Simulation summary

α-quartz SiO2(10-10) with 7.6 vicinal silanols per nm², etch step (*O)3SiF + HF(g) + HF(g) → (*O)2SiF2 + *OH + HF(g) (HF breaking the Si-O back bond, with a second HF as the proton's relay), 1.31 nm² cell | r2SCAN+rVV10 (remark: the reference surface relaxed to a lower form) | highest occupied level of the slab relative to the vacuum level before reaction: -8.17 eV | vacuum-aligned LUMO level of the starting slab: -1.95 eV | dipole change Δμ per cell along the outward surface normal (TS minus starting surface): -0.07 e Å
2×1-reconstructed Si(100) surface with each dimer atom capped by a single hydrogen atom, reaction Si-H* + SiH3Me → Si-SiH2Me* + H2 (ligand exchange on a hydrogen-ended surface), in-plane supercell area of 1.18 nm² | r2SCAN+rVV10 (remark: its k-points omit Γ, so the gap may be too wide) | highest occupied level of the slab relative to the vacuum level before the reaction: -5.25 eV | E_LUMO − E_vac of the slab before reaction: -3.56 eV | vacuum-referenced highest occupied level of the reacted slab once any volatile product has desorbed: -5.09 eV
β-Si3N4(0001) functionalized with 6.0 NH2 and 6.0 NH per square nanometer, reaction Ga-N-H* + SiH2Cl2 → Ga-N-SiH2Cl* + HCl (next cycle's ligand exchange; following N-H* + GaMe3 → N-GaMe2* + CH4 and then N-GaMe2* + NH3 → N-GaMe(NH2)* + CH4 and then N-GaMe(NH2)* + NH3 → N-Ga(NH2)2* + CH4; the grafted Ga is bonded to one N and one NH2 of the surface), in-plane supercell area of 1.50 nm² | r2SCAN+rVV10 | highest occupied level of the slab relative to the vacuum level before the reaction: -4.49 eV | E_LUMO − E_vac of the slab before reaction: -0.75 eV | vacuum-referenced highest occupied level of the reacted slab once any volatile product has desorbed: -4.97 eV | lowest unoccupied energy level of the product slab with respect to vacuum, without any gaseous by-product: -0.99 eV
hydrogen-terminated 4H-SiC(0001) with one Si-H bond per top-layer Si atom, etch step (*C)3Si• + CHF3(g) → (*C)3SiF + CHF2(g) (the dangling bond taking F from CHF3), simulation cell of 0.98 nm² | r2SCAN+rVV10 (remark: on the hexagonally stacked one of this polytype's two terraces) | highest occupied level of the slab relative to the vacuum level before reaction: -5.37 eV | vacuum-aligned LUMO level of the starting slab: -3.63 eV | dipole change Δμ per cell along the outward surface normal (TS minus starting surface): 0.21 e Å
Ge(100)-2×1 with the dangling bond of every dimer atom saturated by one F, etch step (*Ge)2(*GeF)GeF + H2O(g) → (*Ge)2(*GeF)Ge(OH) + HF(g) (H2O replacing F), simulation cell of 1.28 nm² | r2SCAN+rVV10 (remark: its k-points omit Γ, so the gap may be too wide) | highest occupied level of the slab relative to the vacuum level before reaction: -7.30 eV | vacuum-aligned LUMO level of the starting slab: -5.94 eV | vacuum-referenced energy of the slab's highest occupied state after reaction and desorption of any volatile product: -6.94 eV